Calculated properties

With r2SCAN meta-GGA, we obtain for a neutral Cu vacancy in Cu2In (Fd-3m) (24-atom cell) an average nearest-neighbor outward relaxation at the defect site of -0.028 angstrom and a largest displacement of a host atom of 0.031 angstrom. With PET-OMAD-S (machine-learned potential), we obtain for Mg7CdGe4O16 (Cmm2) (close pair) a pair interaction energy (negative = attractive) of -0.066 eV. With DFT (PBEsol), we obtain for a (100)-oriented Nb2W6Mo3 surface (C2/m) (14.2 Å film) a γ_surf of 3.73 J/m2. With DFT (PBEsol), we obtain for the (11-20) surface of Ga3B2P3Sb2 (R3m) (7.5 Å film) an ionization energy of 4.88 eV.